First-principles data

formula, case, theory, remark, result
reaction CH2(g) + e⁻ → CH⁻(g) + H(g), -, r²SCAN-D4//ωB97X-D3(BJ), not checked against measurements, thermochemical threshold at 0 K 3.16 eV
free pair of neutral chromium and xenon atoms, "lowest electronic state found, relative to the separate atoms", scalar-relativistic PBE0, not checked against measurements, pair interaction energy at an interatomic distance of 2.2 Å 2.040 eV; pair interaction energy at an interatomic distance of 2.4 Å 0.976 eV; pair interaction energy at an interatomic distance of 2.6 Å 0.482 eV; pair interaction energy at an interatomic distance of 2.8 Å 0.247 eV; pair interaction energy at an interatomic distance of 3 Å 0.130 eV; pair interaction energy at an interatomic distance of 3.25 Å 0.058 eV